Crystal & Symmetry & System & Theory & Remark & Result \\
\hline
Mg2RuCoSb2 & C2/c & Vac(Co)^0 center, periodic cell with 24 atoms & SOGGA & - & N(E) within ~0.4 eV of E_F 0.591 states/eV per atom; total spin moment m_s of the cell 0.001 μB; largest local spin magnetic moment μ_spin 0.001 μB \\
Ta6Ir5Ru3Al2 & I4mm & - & GGA-PBEsol & - & N(E) within ~0.4 eV of E_F 0.702 states/eV per atom \\
FeGa4 & Im-3m & Fe(Ga)^0 center, periodic cell with 25 atoms & r2SCAN meta-GGA & - & N(E) within ~0.4 eV of E_F 0.350 states/eV per atom; spin polarization ratio near the Fermi energy 51.67 %; total spin moment m_s of the cell 8.455 μB; largest local spin magnetic moment μ_spin 2.125 μB \\
PdNiGa & P4/nmm & Al(Ga) center, sublattice concentration 1/8 & HSE06 hybrid DFT & - & N(E) within ~0.4 eV of E_F 0.365 states/eV per atom \\
CaPd2NiGa4 & R-3m & Co(Pd) center, sublattice concentration 1/8 & r2SCAN meta-GGA & - & N(E) within ~0.4 eV of E_F 0.402 states/eV per atom \\
RbPdCuF5 & Imma & Vac(Pd)^0 center, periodic cell with 32 atoms & DFT-LDA & - & N(E) within ~0.4 eV of E_F 0.585 states/eV per atom; total spin moment m_s of the cell 0.032 μB; largest local spin magnetic moment μ_spin 0.007 μB \\
Ca5Ge3O & Fmmm & Si(Ge) center (8-fold site), sublattice concentration 1/12 & HSE06 hybrid DFT & - & N(E) within ~0.4 eV of E_F 0.428 states/eV per atom \\
YCuAl & P-62m & Vac(Cu)^0 center (next to 6 Al and 3 Y), periodic cell with 27 atoms & HSE03 & - & N(E) within ~0.4 eV of E_F 0.489 states/eV per atom \\
Mg3In & P63/mmc & Sn(In) center, sublattice concentration 1/12 & OFR2 & - & N(E) within ~0.4 eV of E_F 0.432 states/eV per atom \\
MoRu2Ni2 & I4mm & W(Mo) center, sublattice concentration 1/5 & r2SCAN meta-GGA & - & N(E) within ~0.4 eV of E_F 1.189 states/eV per atom \\
Ta6V2Pd & Immm & - & vdW-DF2 & - & N(E) within ~0.4 eV of E_F 1.001 states/eV per atom \\
Mg3ZrIr4 & Im-3m & Vac(Mg)^0 center, periodic cell with 32 atoms & mBEEF & doubtful: the average over energy may be far from the value at the Fermi level itself, and can even change the other way & N(E) within ~0.4 eV of E_F 0.501 states/eV per atom \\
4Hb-tantalum diselenide & - & Al(Ta) center (site 1 of 2), sublattice concentration 1/12 & r2SCAN+D3(BJ) & - & N(E) within ~0.4 eV of E_F 0.506 states/eV per atom \\
Ru4Al3B2 & P4/mmm & Vac(B)^0 center, periodic cell with 36 atoms & rev-vdW-DF2 & - & N(E) within ~0.4 eV of E_F 0.413 states/eV per atom \\
VW & Pm-3m & B(i)^0 center, periodic cell with 32 atoms & vdW-DF3-opt2 & - & N(E) within ~0.4 eV of E_F 0.799 states/eV per atom \\
ordered Sr0.5Ca0.5Ni2Sn & P-6m2 & Sb(Sn) center, sublattice concentration 1/8 & r2SCAN meta-GGA & - & N(E) within ~0.4 eV of E_F 0.609 states/eV per atom \\